First-principles data

Compound; Symmetry; Case; Functional; Result
HfW2B3(113) surface; Cmcm, No. 63; -; r²SCAN; surface energy σ 2.7 J/m²
Zn2As2O7; C2/c; -; HSE06; "calculated minimum direct band gap 4.32 eV; calculated band gap in the presence of spin-orbit coupling 4.20 eV"
CuBe2AlO4; P-3m1, No. 164; -; TASK; calculated TASK lowest direct band gap minus fundamental band gap 0.02 eV
Mn2Be6Si; P-3m1; (0001) surface; r²SCAN; surface energy σ 1.5 J/m²
Sn9Te10; P4/mmm, No. 123; -; r2SCAN+rVV10; net magnetization 0.0 Bohr magnetons per atom
ScHf2ZrC2N2; Pmma, No. 51; -; r²SCAN; net magnetization 0.0 Bohr magnetons per atom
Sc8Ag4Ga3Sn; Pm-3m, No. 221; neutral Ga vacancy, under gallium-rich conditions; GGA-PBEsol; E_f 2.6 eV
Zr2SnN; P6_3/mmc, No. 194; -; r²SCAN; "G 78 GPa; modulus of elasticity in tension 199 GPa"
K2SrSnO4; I-4, No. 82; -; HSE06; formation energy -1.9 eV atom⁻¹
YHf2WRe5; Cmcm; (010) surface; r²SCAN; surface energy σ 2.8 J/m²
Mg2Ni2Zn(001) surface; I4/mmm, No. 139; sites: 2; the study of adsorption in the RPA (on RPBE's orbitals and structures); "RPA energy of H at the top site relative to its most stable non-top site -0.24 eV; ΔE_RPA(top − best non-top site) for CO 0.24 eV"
Ti2Pt2C; P-3m1, No. 164; -; r²SCAN; net magnetization 0.0 Bohr magnetons per atom
TlAgZn7Be7S16; Cm, No. 8; -; r2SCANh; volume per atom 18 Å³ per atom
LiMgPO4; R3; (11-20) surface; r²SCAN; surface energy σ 0.9 J/m²
Zr3GaBiN2; Imm2, No. 44; -; r²SCAN; net magnetization 0.0 Bohr magnetons per atom
PdCd(211) surface; P4/mmm, No. 123; -; r²SCAN; surface energy σ 1.2 J/m²